Crystal & Symmetry & System & Theory & Remark & Result \\
\hline
MgZn$_7$Se$_8$ & No. 216 & substitutional Si impurity at the Mg site (Si$_\text{Mg}$), alloy with an ordered atomic arrangement & HSE & - & shortest Si–Se bond length, q = +2 2.31 Å; Si off-site displacement, q = +2 0.00 Å; shortest Si–Se bond length, q = 0 2.42 Å; Si off-site displacement, q = 0 1.56 Å \\
alpha-GeSe & No. 62 & interstitial Si atom (Si$_\text{i}$) & DD-RSH-CAM & this charge state isn't settled & shortest Si–Se bond length, q = -2 2.25 Å \\